HfF4(-111), ligand transfer F* + Si(CH3)4 → CH3* + SiF(CH3)3, which hands CH3 to a top Hf atom (originally bonded to 6 F), 1.78 nm² cell by r2SCAN+rVV10 -> new carbon–hafnium bond length in the product 2.17 Å